WC predicts that Bi₂KCsO₄ (C2, monoclinic) (remark: doubtful: it includes the strain energy of another functional's geometry) has a mixing energy relative to KBiO₂ and CsBiO₂ in the C2/c structure of 22.07 meV atom⁻¹.